DFT results

DFT (r2SCAN) gives an O atom (bonded to 1 In and 2 Ga; 2.05 Å from the defect) at interstitial H (charge +1; as a hydroxyl; nearest metals Ga at 2.4 Å, Zn at 2.5 Å, Ga at 2.5 Å, Ga at 2.8 Å and In at 2.9 Å) in amorphous 2:2:1 indium-gallium-zinc oxide (remark: not checked against measurements; a learned potential made the glass; includes a lasting rearrangement of the glass; without the cell's charged background, about 0.2 eV higher per unit of positive charge; with the core hole its sign may differ) an initial-state O 1s binding-energy shift (relative to its element's mean in the defect-free film) of 0.08 eV and an initial-state O 1s binding-energy shift (relative to the same atom without the defect) of 0.09 eV.
r²SCAN-D4//ωB97X-D3(BJ) predicts that the removal of OH from gaseous InH(OH)2 to leave InH(OH) (remark: not checked against measurements) has a bond dissociation energy at 0 K of 3.59 eV.
HISS predicts that an N dangling bond (backed by two Si) near the interface of Si3N4 on Si(001) (1.6 Å into the amorphous Si3N4 from interface 2, total charge 0, reaction: N-H → bare N + H in a nearby bond) (remark: one path at one site in one model; the atom ends bonded to another, not bare; not checked against measurements) has a reverse barrier of 1.24 eV and a reaction energy (final less initial state) of 2.27 eV.
scalar-relativistic r²SCAN predicts that an isolated system of one neutral germanium atom and one neutral thallium atom (lowest electronic state found, relative to the separate atoms) (remark: not checked against measurements) has an interaction energy (0.8 Å apart) of 563.2 eV, an interaction energy (0.9 Å apart) of 348.2 eV and an interaction energy (1 Å apart) of 217.4 eV.